According to HSE06+SOC, holes in rhombohedral CaUO4 has a Seebeck coefficient at 900 K (doping 1e+18 per cm³) of 871 μV/K, a Seebeck coefficient at 900 K (doping 1e+19 per cm³) of 672 μV/K, a Seebeck coefficient at 900 K (doping 1e+20 per cm³) of 474 μV/K and a Seebeck coefficient at 900 K (doping 1e+21 per cm³) of 274 μV/K.
According to HSE06+SOC, holes in zinc chloride ZnCl2 in P4_2/nmc has a Seebeck coefficient at 900 K (doping 1e+18 per cm³) of 847 μV/K, a Seebeck coefficient at 900 K (doping 1e+19 per cm³) of 649 μV/K, a Seebeck coefficient at 900 K (doping 1e+20 per cm³) of 452 μV/K and a Seebeck coefficient at 900 K (doping 1e+21 per cm³) of 260 μV/K.
According to DFT-r2SCAN, the yttrium copper sulfide YCuS2 in P2_12_12_1 has a powder d of 2.41 pm/V, a largest d with pump and harmonic polarised alike of 3.30 pm/V and a Miller ratio of 0.008 pm/V.
According to HSE06+SOC, holes in calcium hafnium oxide Ca6HfO8 in Fm-3m has a Seebeck coefficient at 300 K (doping 1e+18 per cm³) of 739 μV/K, a Seebeck coefficient at 300 K (doping 1e+19 per cm³) of 541 μV/K, a Seebeck coefficient at 300 K (doping 1e+20 per cm³) of 345 μV/K and a Seebeck coefficient at 300 K (doping 1e+21 per cm³) of 163 μV/K.
At the DFT-r2SCAN level, the potassium lead oxide K6Pb2O5 in P-1 shows an isochoric specific heat at 298 K of 0.405 J/(g K).
According to r²SCAN+rVV10, the barium magnesium phosphide Ba2Mg2P3 in C2/m (absolute temperature 600 K) has a lattice thermal conductivity of 1.5 W/(m K), an isotopically pure lattice thermal conductivity of 1.5 W/(m K), a lattice thermal conductivity in 100 nm grains of 1.2 W/(m K), a lattice thermal diffusivity of 0.99 mm²/s, an isochoric heat capacity of 1.54 MJ/(m³ K) and a heat capacity weighted anharmonic linewidth percent of frequency of 4.4.
According to HSE06+SOC, holes in bismuth telluride Bi2Te3 in R3m has a Seebeck coefficient at 900 K (doping 1e+18 per cm³) of -62 μV/K, a Seebeck coefficient at 900 K (doping 1e+19 per cm³) of -17 μV/K, a Seebeck coefficient at 900 K (doping 1e+20 per cm³) of 232 μV/K and a Seebeck coefficient at 900 K (doping 1e+21 per cm³) of 150 μV/K.
At the DFT-r2SCAN level, L12 MgAg3 shows a resistivity at 300 K of 3.0 μΩ cm.